With r2SCAN meta-GGA, we obtain for F8 O1 Pa2 (No. 12) a m*<sub>h</sub>,∥c of 1.8 mₑ, a hole effective mass along [100] of 20 mₑ and an effective mass of holes in the b direction of 37 mₑ.
Calculations on Ca2 F2 Se1 (No. 139) with r2SCAN meta-GGA yield a hole effective mass in the ab plane of 0.48 mₑ.
With r2SCAN+U, we obtain for Ac3 Mn2 Na1 O9 (No. 164) a hole effective mass in the ab plane of 3.3 mₑ and a m*<sub>h</sub>,∥c of 5.4 mₑ.
With r2SCAN+U+rVV10, we obtain for RbLiFe2Br8 (C2/m) an effective mass of holes in the b direction of 1.2 mₑ and a hole effective mass along [100] of 7.4 mₑ.
Calculations on C<sub>8</sub>H<sub>8</sub>BiCl<sub>3</sub>N<sub>4</sub> (No. 2) with r2SCAN+rVV10 yield a hole eff. mass (13° from [10−1]) of 1.1 mₑ, a hole eff. mass (24° from [1−11]) of 3.2 mₑ and a hole eff. mass (10° from [111]) of 7.9 mₑ.
Calculations on AgVF6 (R-3m) with r2SCAN meta-GGA yield a hole effective mass in the ab plane of 4.9 mₑ and a m*<sub>h</sub>,∥c of 16 mₑ.
With r2SCAN meta-GGA, we obtain for Cu1 La1 S3 Sn1 (No. 11) an effective mass of holes in the b direction of 0.63 mₑ and a hole effective mass along [100] of 28 mₑ.
With r2SCAN meta-GGA, we obtain for wurtz-kesterite Li<sub>2</sub>ZnSnSe<sub>4</sub> an effective mass of holes in the b direction of 0.62 mₑ, an effective mass of holes at 15° to the ab-plane normal of 1.8 mₑ and an effective mass of holes at 15° to the a-axis of 1.8 mₑ.
With r2SCAN meta-GGA, we obtain for Ag1 As2 Cu1 Na4 (No. 12) an effective mass of holes at 4° to the ab-plane normal of 0.34 mₑ, an effective mass of holes in the b direction of 0.94 mₑ and an effective mass of holes at 4° to the a-axis of 1.4 mₑ.
With r2SCAN+rVV10, we obtain for Br6 Pa1 Pd1 (No. 12) a m*<sub>h</sub>,∥c of 1.4 mₑ and an effective mass of holes in the b direction of 11 mₑ.
Calculations on La3CrSe6 (Pnnm) with r2SCAN+rVV10 yield an effective mass of holes in the b direction of 0.26 mₑ, a m*<sub>h</sub>,∥c of 0.52 mₑ and a hole effective mass along [100] of 1.3 mₑ.
Calculations on Ce1 Cl1 S1 (No. 61) with r2SCAN+rVV10 yield a hole effective mass along [100] of 4.3 mₑ, a m*<sub>h</sub>,∥c of 12 mₑ and an effective mass of holes in the b direction of 20 mₑ.